1. gas-phase ion-pair formation e⁻ + TaCl4(SMe) → TaCl3(SMe)⁺ + Cl⁻ + e⁻: PBE0-D3(BJ)//ωB97X-D3(BJ) (remark: not checked against measurements) thermochemical threshold energy at 0 K 7.01 eV
2. c-elemental silicon, zinc on a lattice site paired with bismuth on a lattice site, spin-polarized, total moment 1 μB at charge state 0 and 0 μB at charge state -1: DD-r2SCAN (remark: such values missed their lab check) relaxation energy (charge 0, from the geometry of charge -1) 0.06 eV, Huang Rhys factor (charge 0, from the geometry of charge -1) 2.7, effective phonon energy (charge 0, along the 0/-1 configuration coordinate) 22 meV, relaxation energy (charge -1, from the geometry of charge 0) 0.11 eV, Huang Rhys factor (charge -1, from the geometry of charge 0) 4.2, effective phonon energy (charge -1, along the 0/-1 configuration coordinate) 26 meV
3. a-In-Zn-O (cation ratio In:Zn = 1:5), Zn atom (bonded to 3 O and 1 H; to 4 O without the defect; 1.98 Å from the defect) at an O vacancy holding two H (charge +2; as one H on metal and a hydroxyl; the missing O was bonded to 1 In and 3 Zn; nearest metals Zn at 1.9 Å, Zn at 2.2 Å, In at 2.3 Å, Zn at 2.8 Å and Zn at 3.1 Å): DFT-r2SCAN (remark: such values missed their lab check; a learned potential made the glass) quadrupole coupling C_Q of ⁶⁷Zn 36.9 MHz, field-gradient asymmetry η 0.76
4. the reaction WO(OH)Cl2* → WO2Cl2* + H* on W(110): optB88-vdW//rev-vdW-DF2 (remark: the same calculation in rev-vdW-DF2 missed its lab check) activation barrier from the adsorbed reactant 0.65 eV
5. gaseous PtI2, name: platinum diiodide: B2GP-PLYP-D3(BJ)//ωB97X-D3(BJ) (remark: not checked against measurements) adiabatic electron affinity 3.51 eV
6. Ge(100)-p(2×2) (bare surface, buckled dimers), reaction Ge2H6 → GeH2(GeH3)* + H*, 1.28 nm² supercell: r2SCAN+rVV10 length of the new Ge-Ge bond in the product 2.43 Å, length of the new H-Ge bond in the product 1.55 Å
7. alpha-trisilicon tetranitride [P31c], platinum at an interstitial site: r2SCAN with HSE06 band edges (remark: a lower state may be missing; a charge may not be stable; a further charge may be stable; the carriers may be the host's own) lowest stable charge -4 e
8. amorphous SiO2 of low density, one H2 molecule, at one cell's bottleneck, in a ring of 9 Si and 9 O atoms, centred 2.68 Å from the nearest atom of the undisturbed glass, closest contact H to O 2.52 Å: r2SCAN+rVV10 (remark: the glass is a bond-switching model; one of the path's saddles is unconfirmed, so the barrier may be too low) length of the hop over the barrier 3.9 Å, largest net move of an atom of the glass in the hop over the barrier 0.0 Å, barrier of that single hop from its shallower side (at coarser settings) 0.07 eV, barrier of that single hop from its deeper side (at coarser settings) 0.08 eV
9. the gas-phase dissociation AuMe(CNMe) → AuMe + CNMe, CNMe: methyl isocyanide: ωB97M-V//ωB97X-D3(BJ) (remark: not checked against measurements) bond dissociation energy at 0 K 1.81 eV
10. amorphous 4:1:1 indium-gallium-zinc oxide, O atom (bonded to 2 In and 1 Ga; 1.77 Å from the defect) at interstitial H (charge +1; as a hydroxyl; nearest metals Ga at 2.4 Å, In at 2.6 Å, In at 2.6 Å, In at 2.9 Å and Ga at 3.2 Å): HSE06 on r2SCAN geometries (remark: such values missed their lab check; a learned potential made the glass) quadrupole coupling C_Q of ¹⁷O 3.78 MHz
11. Cu [Fm-3m], Mg-C pair (Mg on Cu's site and interstitial C), 108-site supercell, 2.12 Å apart, sharing 4 host neighbours, C beside 5 Cu: DFT-r2SCAN shortest C-Cu distance 1.85 Å
12. Si(001)-(2×1):H, reaction BCl3(g) + H* → BCl2* + HCl(g) (exchange with a surface group; the two bonds swap partners) at a surface Ge atom next to Ge, 2.36 nm² surface cell: r2SCAN+rVV10 length of the new B-Ge bond in the product 2.04 Å
13. [Mn(OH)₃(H₂O)₃](aq), octahedral geometry, quintet state: ωB97M-V/SMD//B3LYP-D4 with no outer waters lowest Wiberg bond order from Mn to hydroxide 0.52, highest Wiberg bond order from Mn to hydroxide 0.58, lowest Wiberg bond order from Mn to water 0.12, highest Wiberg bond order from Mn to water 0.20
14. a-In-Ga-O (cation ratio In:Ga = 1:5), In atom (neighbours O at 2.04, 2.08, 2.10, 2.18 and 2.19 Å; nearest metal Ga at 2.99 Å; 4.67 Å from the defect) at an O vacancy holding one H (charge 0; as H on metal; the missing O was bonded to 1 In and 2 Ga; nearest metals Ga at 1.8 Å, Ga at 2.0 Å, In at 2.1 Å, Ga at 3.6 Å and Ga at 3.6 Å): HSE06 on r2SCAN geometries (remark: not checked against measurements; a learned potential made the glass; it may ionize in a larger cell; this method's Ga and In couplings were 30 to 70% too small in two measured radicals; the isotropic part lacks core polarization; this form is never the stable one in HSE06) isotropic ¹¹⁵In hyperfine coupling 180 MHz, principal ¹¹⁵In hyperfine value (smallest in size) 179 MHz, principal ¹¹⁵In hyperfine value (middle in size) 180 MHz, principal ¹¹⁵In hyperfine value (largest in size) 181 MHz
15. a free-standing (101) film of 6 cation layers cut from tetragonal (P42/nmc) HfO2, indexed on a 3.6 × 3.6 × 5.2 Å cell, bare, doped with 1 Ti for Hf per 45 Å² cell, dopants in the second cation layer: r2SCAN+rVV10 (remark: this method missed its lab check; the doped film is only metastable) segregation energy from the film's middle (negative if favorable) -0.063 eV per Ti
16. InGaZnO₄ with an amorphous structure, In atom (bonded to 6 O; 3.95 Å from the defect) at interstitial H (charge -1; as a hydroxyl; nearest metals Zn at 2.4 Å, Zn at 2.6 Å, In at 2.8 Å, In at 2.8 Å and In at 2.9 Å): DFT-r2SCAN (remark: not checked against measurements; a learned potential made the glass; it may ionize in a larger cell; metals trap two of the electrons, and in HSE06 such forms are almost never as stable as charge +1; without the cell's charged background, about 0.2 eV higher per unit of positive charge; with the core hole its sign may differ) initial-state In 1s binding-energy shift (relative to its element's mean in the defect-free film) -0.27 eV, initial-state In 1s binding-energy shift (relative to the same atom without the defect) -0.01 eV
17. decomposition of adsorbed AlCp(N(CH₃)₂)2 to adsorbed AlCp(N(CH₃)₂) and adsorbed N(CH₃)₂ on the Al/Co-terminated (110) surface of CoAl: optB88-vdW//rev-vdW-DF2 (remark: this method puts whole depositions too far uphill; the program warned about an electronic state) reaction energy (each species adsorbed separately) 0.06 eV
18. a-Ga-Zn-O (cation ratio Ga:Zn = 1:1), Zn atom (bonded to 4 O; 2.94 Å from the defect) at interstitial H (charge +1; as a hydroxyl; nearest metals Zn at 2.4 Å, Zn at 2.4 Å, Zn at 2.5 Å, Ga at 2.6 Å and Ga at 2.7 Å): HSE06 on r2SCAN geometries (remark: such values missed their lab check; a learned potential made the glass; includes a lasting rearrangement of the glass) quadrupole coupling C_Q of ⁶⁷Zn 20.9 MHz
19. HF-adsorbed aminated monoclinic HfO₂(001) (5.7 HF/nm² on a surface with 3.8 bridging NH₂/nm² and 3.8 bridging OH/nm²), 1.05 nm² surface cell: r2SCAN+rVV10 (remark: a rebuilt layer, which a real surface needn't reach; the starting surface has a lower form) highest occupied level of the slab (relative to vacuum) -4.94 eV, lowest unoccupied level of the slab (relative to vacuum) -0.85 eV
20. an isolated pair of neutral Cd and W atoms, lowest electronic state found, relative to the separate atoms: scalar-relativistic Hartree-Fock (remark: not checked against measurements; lacks spin-orbit coupling, which matters here) interaction energy (1.8 Å apart) 12.51 eV, interaction energy (2 Å apart) 6.074 eV, interaction energy (2.2 Å apart) 2.872 eV, interaction energy (2.4 Å apart) 1.286 eV, interaction energy (2.6 Å apart) 0.525 eV
21. reaction TiF* + H* → Ti* + HF* on Si-terminated C54-TiSi2(111): rev-vdW-DF2 (remark: this method missed its lab check; the saddle is only one stage's, and another may be higher; DFT didn't follow the whole path; the saddle is mainly another motion than the bond's breaking) activation barrier from the separately adsorbed reactants 2.21 eV
22. gas-phase dissociation HfCl3(OEt) → HfCl3 + OEt: B2GP-PLYP-D3(BJ)//ωB97X-D3(BJ) (remark: not checked against measurements; a structure keeps a stray imaginary mode) bond dissociation energy at 0 K 5.50 eV
23. gas-phase reaction Li(OiPr) → Li(OH) + propene: transition-state theory on PBE0-D3(BJ) (remark: not checked against measurements) log10 of the high-pressure rate constant in s⁻¹ (200 °C) -12.9, log10 of the high-pressure rate constant in s⁻¹ (300 °C) -8.3, log10 of the high-pressure rate constant in s⁻¹ (400 °C) -5.0
24. substitutional ruthenium impurity on a host site 0.7 Å below the stepped (321) face of molybdenum: r2SCAN+rVV10 on rescaled rev-vdW-DF2 geometries (remark: the same calculation in rev-vdW-DF2 missed its lab check on pure metals) substitution energy (Ru taken from solid Ru, Mo returned to solid Mo) 0.03 eV, segregation energy (from the like site 4.0 Å deep, negative if this site is favored) -0.50 eV